DFT results

| Crystal | Symmetry | Case | Theory | Result |
|---|---|---|---|---|
| SnCdLi2SeSTe2 | Cm, monoclinic | - | PET-MAD-S 1.6 (machine-learned potential) | frequency of the lowest Γ-point optical mode (negative values denote imaginary frequencies) 50.81 1/cm |
| Hg2Cd3MgTe6 | P3m1, trigonal | +3.6% uniaxial strain along [1-100] | MACE-MPA-0 (machine-learned potential) | frequency of the lowest Γ-point optical mode (negative values denote imaginary frequencies) 16.66 1/cm |
| Mg4CsPAs2 | P4/mmm, tetragonal | at 3 GPa | PBEsol | frequency of the lowest Γ-point optical mode (negative values denote imaginary frequencies) 62.19 1/cm |
| AgYS2 | C2, monoclinic | - | PET-OMat-S+D3(BJ) (machine-learned potential) | frequency of the lowest Γ-point optical mode (negative values denote imaginary frequencies) 51.48 1/cm; mean phonon thermal conductivity κ_ph at a temperature of 300 K 1.750 W/m-K; κ_l,avg (300 K, no isotope scattering) 1.753 W/m-K |
| VNbTaSi6 | P2, monoclinic | - | PBEsol | frequency of the lowest Γ-point optical mode (negative values denote imaginary frequencies) 131.2 1/cm; λ_e-ph 0.355; electronic mean free path ℓ at 300 K 6.242 nm |
| GaPt2Mn | Fm-3m, cubic | - | HSEsol | frequency of the lowest Γ-point optical mode (negative values denote imaginary frequencies) 84.17 1/cm |
| MgPtCuIn | F-43m | - | optPBE-vdW | frequency of the lowest Γ-point optical mode (negative values denote imaginary frequencies) 81.79 1/cm |
| GaInCdSe2Te2 | C2, monoclinic | +2.4% uniaxial strain along [001] | r2SCAN | frequency of the lowest Γ-point optical mode (negative values denote imaginary frequencies) 49.36 1/cm; ε_∞ (isotropic average) 7.332; zero-frequency electronic refractive index (directional average) 2.708 |
| CoNiCuSn2 | P3m1 | - | PET-OMat-S (machine-learned potential) | frequency of the lowest Γ-point optical mode (negative values denote imaginary frequencies) 101.6 1/cm |
| AgCuCdSiTe4 | I-4 | +2% biaxial strain in the (110) plane | PBEsol | frequency of the lowest Γ-point optical mode (negative values denote imaginary frequencies) 34.53 1/cm |
| PtTa5 | C2/m, monoclinic | +1.5% biaxial strain in the (100) plane | r2SCAN | frequency of the lowest Γ-point optical mode (negative values denote imaginary frequencies) 95.16 1/cm |
| SnAu5 | R32, rhombohedral | +1.5% uniaxial strain along [0001], other dimensions held | PBEsol | frequency of the lowest Γ-point optical mode (negative values denote imaginary frequencies) 37.14 1/cm |
| Ca2Rh3As | R-3m | -0.5% biaxial strain in the (0001) plane | PET-OMAD-S (machine-learned potential) | frequency of the lowest Γ-point optical mode (negative values denote imaginary frequencies) 98.44 1/cm |
| HgO2 (mercury peroxide) | Pa-3, cubic | at 15 GPa | LDA | frequency of the lowest Γ-point optical mode (negative values denote imaginary frequencies) -39.90 1/cm |
| InAg8Au2Sb | C2/m, monoclinic | at 5 GPa | PBEsol | frequency of the lowest Γ-point optical mode (negative values denote imaginary frequencies) 57.64 1/cm |
| MnZrF6 (manganese hexafluorozirconate) | Fm-3m, cubic | on the lattice of MnTiF6 | HSE06 | frequency of the lowest Γ-point optical mode (negative values denote imaginary frequencies) -119.7 1/cm |